Calculations on K2CuGaAs2 (Ibam) with r²SCAN+rVV10 yield a bulk modulus of 28 GPa.
With r²SCAN, we obtain for the (001) surface plane of BaLaPd4GeSi3 (P4/mmm) a work function of 1.5 eV.
With r²SCAN+U, we obtain for W2O5 (C2/c) a magnetic moment of 0.0 μB/atom.
Calculations on TaSeS (Pnma) with r²SCAN+rVV10 yield a volume of 21 Å³/atom.
Calculations on Ga19BiAs20 (I-4) with r²SCANh yield a magnetic moment of 0.0 μB/atom.
Calculations on RbCu9Sn4 (R-3m) with r²SCAN+rVV10 yield a magnetic moment of 0.0 μB/atom.
Calculations on an As_Se center in Cu3TaTeSe3 (R3m) with the study of a defect (r²SCAN, against HSE06's band edges) yield a defect's formation energy in mid-gap, under the growth that favours it of 0.52 eV.
With r²SCAN+U, we obtain for LiCuO2 (Cmcm) a shear modulus of 41 GPa and a Young's modulus of 108 GPa.
Calculations on LiMoO3 (P-1) with r²SCAN+rVV10 yield a volume of 10 Å³/atom.
Calculations on La2TiRuO6 (P2_1/c) with r²SCAN yield a volume of 12 Å³/atom.
With r²SCAN, we obtain for Hf4As8O27 (P1) a density of 4.65 g/cm³, an energy above competing phases of 60 meV/atom and a cohesive energy of 5.24 eV/atom.
Calculations on CsSc2OTeSe (P4mm) with r²SCAN yield a magnetic moment of 0.0 μB/atom.
With r²SCAN+rVV10, we obtain for Cu3PtAl4Te8 (P-4) a shear modulus of 16 GPa and a Young's modulus of 44 GPa.
With PBEsol, we obtain for LiCa3YMg3SeS7 (R3m) a volume of 20 Å³/atom.
With r²SCAN+D4, we obtain for Fr3SbTe3 (C2/c) a magnetic moment of 0.0 μB/atom.
With r²SCAN, we obtain for CuAu2Zn (Fm-3m) a volume of 15 Å³/atom.